First-principles data

Compound & Symmetry & Case & Theory & Conduction band minimum below the vacuum level [eV] \\
\hline
Ga4InAlAs6(0 1 0) surface & Cm & 12.2 Å thick layer & HSE06@PBE & 3.92 \\